compound, symmetry, theory, theoretical band gap by HISS [eV], theoretical excess of the least direct gap over the band gap by HISS [eV]
ordered Mg₀.₅Cd₀.₅Se, Pna2₁, HISS, 3.06, 0.00
GaHg₂CuTe₄, I4̄2m, HISS, 0.90, 0.00
Al₂GeSe, I4̄2d, HISS, 2.07, 0.20
AlHg₂CuS₄, I4̄, HISS, 1.82, 0.00